Compound, Space group, System, Functional, Result
Cs6Fe2O5, Cm, "Rb substituting for Cs (18-fold site), 1 in 12", DFT-r2SCAN, calculated widest DOS gap near the Fermi level E_F 1.901 eV; calculated HOMO-LUMO gap 1.901 eV
monoclinic Ba₄Ag₂O, P2₁/m, -, BEEF-vdW, DOS within ~0.4 eV of E_F 0.742 states/eV per atom
(010)-oriented monoclinic Ba₆NO₃F₂ surface, C2/m, 11.7 Å slab, r2SCAN+D3(BJ)-ATM, electron work function 2.37 eV
trigonal MnCu₃Al₆, P3m1, -, DFT-PBEsol, frequency of the lowest Γ-point optical mode (negative values denote imaginary frequencies) 92.80 cm^-1
UBiTe, P4/nmm, "(001) surface, 8.9 Å film", DFT-r2SCAN, electron work function 4.46 eV
orthorhombic WIr₂Rh, Amm2, -, SG4, DOS within ~0.4 eV of E_F 0.615 states/eV per atom
TaO, Pm-3m, "(110) surface, 12.8 Å film", DFT-PBEsol, calculated energy gap 0.00 eV
Cu4Hg2Si2Te7S, P1, -, DFT-HSE06, crystal density 6.242 g/cm3; average nearest-neighbor distance 2.491 Å; length of lattice vector a 6.988 Å; b-axis length 7.252 Å; lattice parameter c 8.593 Å; mean separation ⟨d⟩ between sulfur and its 4 closest neighbors 2.492 Å